First-principles data

DFT-r2SCAN gives the (02-21) surface of Sc2RuZn3 in #166 a surface energy σ of 1.5 J/m^2. DFT-r2SCAN gives the (10-17) surface of Th2C in #166 a surface energy σ of 1.0 J/m^2. r2SCAN+rVV10 gives the (012) surface of Na2AsTe2 in #19 a surface energy σ of 0.3 J/m^2. DFT-r2SCAN predicts that the (102) surface of CaNi2Ge2 in I4/mmm (no spin) has a surface energy σ of 1.2 J/m^2. DFT-r2SCAN gives the (010) surface of NdCd4O(BO3)3 in Cm a surface energy σ of 1.3 J/m^2. r2SCAN+rVV10 gives the (211) surface of Sr2SbH in #123 a surface energy σ of 0.7 J/m^2. DFT-r2SCAN gives the (112) surface of BaNd2ZnO5 in #140 a surface energy σ of 1.1 J/m^2. DFT-r2SCAN gives the (130) surface of Cu3Se2S in #63 a surface energy σ of 0.4 J/m^2. DFT-r2SCAN gives the (110) surface of LaHfPd6 in #225 a surface energy σ of 1.6 J/m^2. DFT-r2SCAN predicts that the (113) surface of Ho2ZnSb4 in #115 has a surface energy σ of 0.7 J/m^2. DFT-r2SCAN predicts that the (01-13) surface of GaAlN2 in #156 has a surface energy σ of 2.7 J/m^2. DFT-r2SCAN predicts that the (001) surface of CuIn5S8 in #111 has a surface energy σ of 0.2 J/m^2. DFT-r2SCAN predicts that the (0001) surface of Li2CdO2 in #164 has a surface energy σ of 0.6 J/m^2. r2SCAN+rVV10 gives the (001) surface of Sc2ZrTe4 in #12 a surface energy σ of 0.4 J/m^2. r2SCAN+rVV10 gives the (100) surface of Tb2MgNi2 in #127 (ISPIN = 1) a surface energy σ of 1.5 J/m^2. DFT-r2SCAN predicts that the (210) surface of CaSnN2 in #33 has a surface energy σ of 1.4 J/m^2. DFT-r2SCAN predicts that the (211) surface of Ca in Im-3m has a surface energy σ of 0.6 J/m^2. DFT-r2SCAN predicts that the (20-21) surface of AlGe in #194 (remark: perhaps lowered by a distortion) has a surface energy σ of 0.2 J/m^2. DFT-r2SCAN gives the (111) surface of HoCoGe3 in #65 (ISPIN = 1) a surface energy σ of 1.3 J/m^2. DFT-r2SCAN gives the (21-30) surface of Sc6ZnTe2 in P-62m a surface energy σ of 1.0 J/m^2. DFT-r2SCAN predicts that the (001) surface of Sr3Al2Ge2 in #71 has a surface energy σ of 0.4 J/m^2. DFT-r2SCAN gives the (321) surface of ditantalum boride in #140 a surface energy σ of 3.5 J/m^2. DFT-r2SCAN predicts that the (210) surface of Mo3Al2C in #213 has a surface energy σ of 2.4 J/m^2. DFT-r2SCAN predicts that the (213) surface of BeCdSn2As4 in #82 has a surface energy σ of 0.7 J/m^2. DFT-r2SCAN predicts that the (01-12) surface of NiPtF6 in #148 has a surface energy σ of 0.5 J/m^2. DFT-r2SCAN predicts that the (001) surface of Tb2Mg in #139 has a surface energy σ of 0.9 J/m^2. DFT-r2SCAN predicts that the (110) surface of Ti2GaSi3 in #5 has a surface energy σ of 1.5 J/m^2. DFT-r2SCAN predicts that the (010) surface of wurtz-stannite AgCd2GaS4 has a surface energy σ of 0.4 J/m^2. r2SCAN+rVV10 predicts that the (310) surface of K3SbSe3 in #198 has a surface energy σ of 0.3 J/m^2. DFT-r2SCAN predicts that the (010) surface of HgCd2S3 in #44 has a surface energy σ of 0.4 J/m^2. r2SCAN+rVV10 gives the (001) surface of La4Al3O10 in #139 a surface energy σ of 1.1 J/m^2. DFT-r2SCAN gives the (100) surface of Pd5Se2 in C2/c a surface energy σ of 0.6 J/m^2.